{"compound": "*Ti(NH2)I + *H → *Ti(NH2) + *HI on the mixed N/Ti-terminated TiN(100) surface", "method": "r2SCAN+rVV10//rev-vdW-DF2", "remark": "the same calculation in rev-vdW-DF2 missed its lab check; no saddle, and the path may rise further; the top lies below the separated reactants or products", "energy of the proposed path's top above the separately adsorbed reactants [eV]": 2.62}
{"compound": "reaction ZrCl* + H* → Zr* + HCl* on Si-terminated ZrSi2(021) (axes c < a < b)", "method": "rev-vdW-DF2", "remark": "this method missed its lab check; probably too high; no saddle, and the path may rise further; the top lies below the separated reactants or products", "energy of the proposed path's top above the separately adsorbed reactants [eV]": 2.59}
{"compound": "surface reaction AlCl(ads) + H(ads) → Al(ads) + HCl(ads) on Mo(321)", "method": "optB88-vdW//rev-vdW-DF2", "remark": "the same calculation in rev-vdW-DF2 missed its lab check; no saddle, and the path may rise further; the top lies below the separated reactants or products", "energy of the proposed path's top above the separately adsorbed reactants [eV]": 2.04}
{"compound": "*Mo(NH2)Br2 + *H → *Mo(NH2)Br + *HBr over Mo/N-terminated β-phase Mo2N(001)", "method": "rev-vdW-DF2", "remark": "this method missed its lab check; close to its periodic image, so may depend on the cell's size; no saddle, and the path may rise further", "energy of the proposed path's top above the separately adsorbed reactants [eV]": 2.31}
{"compound": "HCl* + O* → OH* + Cl* on the aluminum-terminated (110) surface of Al3Ta", "method": "optB88-vdW//rev-vdW-DF2", "remark": "the same calculation in rev-vdW-DF2 missed its lab check; no saddle, as the path falls straight to the products; the top lies below the separated reactants or products", "energy of the proposed path's top above the separately adsorbed reactants [eV]": -0.19}
{"compound": "reaction Cu(Me-amd)* + O* → Cu* + CH3NC(CH3)(O)NCH3* on Cu(111)", "system": "Me-amd: N,N'-dimethylacetamidinate", "method": "RPBE//rev-vdW-DF2", "remark": "no saddle was found on the path", "energy of the proposed path's top above the separately adsorbed reactants [eV]": 1.72}
{"compound": "the reaction BH3* + Cl* → BH2* + HCl* on Rh(211)", "method": "rev-vdW-DF2", "remark": "this method missed its lab check; probably too high; no saddle, and the path may rise further; a reactant or product has no intact minimum", "energy of the proposed path's top above the separately adsorbed reactants [eV]": 1.71}
{"compound": "NH3* + O* -> NH2* + OH* step on the Si-terminated NiSi2(111) slab", "method": "rev-vdW-DF2", "remark": "this method missed its lab check; no saddle, as the path falls straight to the products; the top lies below the separated reactants or products", "energy of the proposed path's top above the separately adsorbed reactants [eV]": -0.71}
{"compound": "*ScBr2 + *H → *ScBr + *HBr on the mixed Al/Sc-terminated Al3Sc(111) surface", "method": "rev-vdW-DF2", "remark": "this method missed its lab check; no saddle was found on the path", "energy of the proposed path's top above the separately adsorbed reactants [eV]": 2.86}
{"compound": "RuH2* + H* -> RuH* + H2* step on the Al-terminated RuAl(100) slab", "method": "rev-vdW-DF2", "remark": "this method missed its lab check; a stray imaginary mode, so a lower structure may lie near; a lower minimum lies just before the saddle; no saddle was found on the path", "energy of the proposed path's top above the separately adsorbed reactants [eV]": 1.20}
{"compound": "reaction Ni(tmeda)Cl2* + Al(N(CH3)2)2* → Ni(tmeda)Cl* + Al(N(CH3)2)2Cl* on Al/Ni-terminated NiAl(110)", "system": "tmeda: tetramethylethylenediamine", "method": "r2SCAN+rVV10//rev-vdW-DF2", "remark": "the same calculation in rev-vdW-DF2 missed its lab check; no saddle was found on the path", "energy of the proposed path's top above the separately adsorbed reactants [eV]": 0.35}
{"compound": "Cl* + SiH4* → HCl* + SiH3* on Ru/Si-terminated CsCl-type RuSi(110)", "method": "RPBE//rev-vdW-DF2", "remark": "no saddle was found on the path; the top lies below the separated reactants or products", "energy of the proposed path's top above the separately adsorbed reactants [eV]": 0.58}
{"compound": "HCl* + O* → OH* + Cl* on RhAl (110), mixed Al–Rh terminated surface", "method": "optB88-vdW//rev-vdW-DF2", "remark": "the same calculation in rev-vdW-DF2 missed its lab check; no saddle, as the path falls straight to the products; the top lies below the separated reactants or products", "energy of the proposed path's top above the separately adsorbed reactants [eV]": -0.11}
{"compound": "reaction TaH* + H* → Ta* + H2* on N-terminated ε-TaN(10-11)", "method": "r2SCAN+rVV10//rev-vdW-DF2", "remark": "the same calculation in rev-vdW-DF2 missed its lab check; probably too high; no saddle, and the path may rise further; a reactant or product has no intact minimum", "energy of the proposed path's top above the separately adsorbed reactants [eV]": 2.25}
{"compound": "HCl* + O* → OH* + Cl* on the aluminum-terminated (110) surface of Al3Ti", "method": "rev-vdW-DF2", "remark": "this method missed its lab check; a lower minimum lies just before the saddle; no saddle was found on the path; the top lies below the separated reactants or products", "energy of the proposed path's top above the separately adsorbed reactants [eV]": -0.14}
{"compound": "the reaction Al(CH3)2* + TiI4* → Al(CH3)2I* + TiI3* on Al-terminated γ-TiAl(110)", "method": "optB88-vdW//rev-vdW-DF2", "remark": "the same calculation in rev-vdW-DF2 missed its lab check; an adsorbed state has a lower form, perhaps behind a barrier; a lower minimum lies just before the saddle; no saddle, and the path may rise further; a reactant or product has no intact minimum; the top lies below the separated reactants or products", "energy of the proposed path's top above the separately adsorbed reactants [eV]": -1.56}
{"compound": "the reaction NH3* + O* → NH2* + OH* on Si-terminated PtSi(011) (axes b < a < c)", "method": "RPBE//rev-vdW-DF2", "remark": "the surface itself rearranges; no saddle, as the path falls straight to the products; the top lies below the separated reactants or products", "energy of the proposed path's top above the separately adsorbed reactants [eV]": -0.42}